DFT results

Task: estimate the r2SCAN+rVV10 result for a CaSb2Te4(0001) slab (R-3m).
Answer: ionization energy 5.32 eV

Q: What does r2SCAN give for the (101) face of lithium bismuth magnesium oxide LiBiMgO4 (Imma)?
A: The ionization energy is 5.98 eV.

Task: estimate the r2SCAN result for a Na2CdGeS4(010) slab (Pmn21).
Answer: ionization energy 5.15 eV

Task: estimate the r2SCAN+rVV10 result for an ordered Mg0.2Hg0.8Te(100) slab (Cmc21).
Answer: ionization energy 5.40 eV

Q: What does r2SCAN give for the (010) face of lanthanum gadolinium tantalum oxide LaGd3Ta12O36 (Cm)?
A: The ionization energy is 6.75 eV.

Q: What does r2SCAN+rVV10 give for the (107) face of barium strontium oxide Ba3Sr4O7 (Immm)?
A: The ionization energy is 3.32 eV.

Q: What does r2SCAN give for the (01-18) face of strontium calcium cadmium oxide SrCa2CdO4 (R-3m)?
A: The ionization energy is 4.23 eV.

Task: estimate the r2SCAN result for an Ag2MgSiS4(001) slab (I-42m).
Answer: ionization energy 5.22 eV

Task: estimate the r2SCAN result for the (01-15) face of indium(III) fluoride (InF3) (R-3c).
Answer: ionization energy 9.23 eV

As measured, CaF2 (Fm-3m) has an ionisation energy of 11.96 eV (printed as work function, Fermi energy plus half the gap).
Task: estimate the r2SCAN result for an α-calcium fluoride(111) slab.
Answer: ionization energy 8.50 eV

Q: What does r2SCAN give for the (10-10) face of magnesium tantalate (MgTa2O6) (P321)?
A: The ionization energy is 7.91 eV.

Q: What does r2SCAN+rVV10 give for a CdAlSbSe(11-20) slab (R3m)?
A: The ionization energy is 5.37 eV.

Q: What does r2SCAN give for the (102) face of silver magnesium aluminum sulfide AgMg2AlS4 (I-42m)?
A: The ionization energy is 5.85 eV.

Task: estimate the r2SCAN+rVV10 result for the (10-1) surface of TiSi2O6 (C2/c).
Answer: ionization energy 7.14 eV

Q: What does r2SCAN+U give for the (001) face of lithium iron oxide Li3FeO3 (Pnma)?
A: The ionization energy is 4.26 eV.

Task: estimate the r2SCAN+rVV10 result for a BeAl2SiN4(010) slab (Pc).
Answer: ionization energy 5.78 eV

Q: What does r2SCAN give for the (001) face of potassium gallium sulfate (KGa(SO4)2) (C2/m)?
A: The ionization energy is 5.41 eV.

Task: estimate the r2SCAN result for the (01-11) surface of Lu2O2Se (P-3m1).
Answer: ionization energy 4.97 eV

Task: estimate the r2SCAN result for a spinel Y2ZnS4(100) slab.
Answer: ionization energy 5.84 eV

Q: What does r2SCAN+rVV10 give for the (110) face of scandium rhodium telluride ScRhTe (F-43m)?
A: The ionization energy is 3.64 eV.

Task: estimate the r2SCAN result for the (100) face of zinc beryllium sulfide ZnBe2S3 (Cmc21).
Answer: ionization energy 6.86 eV

Task: estimate the r2SCAN result for a CuGePSe(010) slab (Pca21).
Answer: ionization energy 4.85 eV

Task: estimate the r2SCAN result for a chalcopyrite MgSnAs2(110) slab.
Answer: ionization energy 5.42 eV

Q: What does r2SCAN give for a Na3Mg2SbS6(131) slab (C2/m)?
A: The ionization energy is 5.58 eV.

Task: estimate the r2SCAN+rVV10 result for a Si2S(010) slab (Cmcm).
Answer: ionization energy 5.31 eV

Q: What does r2SCAN+rVV10 give for the (102) surface of C4H4N2S2 (P21/c)?
A: The ionization energy is 5.85 eV.

Q: What does r2SCAN+rVV10 give for the (111) face of lithia (Li2O) (Fm-3m)?
A: The ionization energy is 4.12 eV.

Q: What does r2SCAN+rVV10 give for a C6H6O8N4F4(100) slab (P21/c)?
A: The ionization energy is 7.59 eV.

Q: What does r2SCAN+rVV10 give for a Bi3AsS3(001) slab (P21/m)?
A: The ionization energy is 5.22 eV.

Task: estimate the r2SCAN result for the (101) face of rubidium ozonide (RbO3) (P21).
Answer: ionization energy 4.82 eV

Q: What does r2SCAN+rVV10 give for the (110) face of silver cadmium gallium telluride AgCdGaTe3 (I-42d)?
A: The ionization energy is 5.43 eV.

Q: What does r2SCAN+rVV10 give for a CuGa2AsTe2(001) slab (I-4m2)?
A: The ionization energy is 4.68 eV.